Simulation summary

formula  system  functional  remark  Zn 2p3/2 CLS relative to the substrate component [eV]
(0001) face of wurtzite-structure ZnO after hydroxylation, carrying 5.6 OH bridges per nm²  surface Zn atom (bonded to 3 O, and to N of the adsorbate; 1.0 Å below the adsorbate-free surface's top heavy atom) beside the adsorbed product of the step O-H* + Ta(NMe2)5 → O-Ta(NMe2)4* + HNMe2, at a coverage of 0.92/nm²  HSE06 ΔSCF on r2SCAN+rVV10 geometries  its lab check passed, but had no case like this; the slab has an unscreened polarization field; the slab's own field lowers the top's lines by roughly 0.2 eV against the substrate's; the product may have lower forms  0.04